First-principles data

compound; symmetry; case; method; remark; heat of formation [eV/atom]
MoPb3O8; #71; -; DFT-PBEsol; -; -1.27
Y2Au2Bi; #127; -; r²SCAN+rVV10; -; -0.90
AlGaSiO5; #36; -; DFT-r2SCAN; -; -2.70
Cu2MoO5; #12; -; DFT-PBEsol; doubtful; -1.27
RbKNaReO4; I-4; -; DFT-PBEsol; -; -1.67
Ag3Al; #187; -; r²SCAN-L; doubtful: it includes the strain energy of another functional's geometry; -0.02
ScSbSe2Te; Cm; sheet, 1 layer; rVV10; -; -0.80
Y10CdAg; #139; -; r²SCAN+SOC; -; -0.08
NiAlNO; #129; -; DFT-r2SCAN; -; -1.32
Sr3BiO6; #148; -; optPBE-vdW; -; -2.23
MoRu; #5; -; DFT-PBEsol; -; 0.07
Na6CdGe2; #12; -; r²SCAN+SOC; -; -0.15